DFT (r2SCAN) predicts that Zr$_2$NiRhCu$_2$In$_2$ (space group P$\bar{4}$m2) has an ε′(633 nm) of 5.2 and an imaginary relative permittivity (2nk) at 633 nm of 16.
DFT (r2SCAN) predicts that SmRhZn (space group Pnma) has an ε′(633 nm) of 0.84 and an imaginary relative permittivity (2nk) at 633 nm of 23.
DFT (r2SCAN) predicts that Ti$_5$Sn$_2$C$_3$ (space group R$\bar{3}$m) has an ε′(633 nm) of 4.6 and an imaginary relative permittivity (2nk) at 633 nm of 17.
DFT (r2SCAN) gives face-centered cubic Li an ε′(633 nm) of -11 and an imaginary relative permittivity (2nk) at 633 nm of 0.63.
DFT (r2SCAN) predicts that FePt$_2$ (space group Immm) has an ε′(633 nm) of -5.8 and an imaginary relative permittivity (2nk) at 633 nm of 33.
DFT (r2SCAN) gives Au$_2$GaAl$_6$ (space group Immm) an ε′(633 nm) of 13 and an imaginary relative permittivity (2nk) at 633 nm of 9.7.
DFT (r2SCAN) predicts that Sr$_2$MgPt$_4$Si$_3$ (space group P$\bar{4}$m2) has an ε′(633 nm) of -7.5 and an imaginary relative permittivity (2nk) at 633 nm of 11.
r2SCAN+rVV10 predicts that BaSb$_2$ (space group P2$_1$/m) has an ε′(633 nm) of 11 and an imaginary relative permittivity (2nk) at 633 nm of 12.